Compound & Space group & Case & Theory & Remark & Log10 of the vacancies per host atom needed to trap half of the I (100 °C) & Log10 of the vacancies per host atom needed to trap half of the I (400 °C) & Log10 of the vacancies per host atom needed to trap half of the I (800 °C) \\
\hline
cubic platinum dialuminide & Fm-3m & I trapped at a vacancy of Pt & r2SCAN+rVV10 on rescaled r2SCAN geometries & not checked against measurements; the lowest interstitial has a host atom off its site, which may take a high barrier to reach; in the undisturbed crystal it would dissolve less, bind to vacancies much more strongly and perhaps move faster & -35.9 & -19.7 & -12.3 \\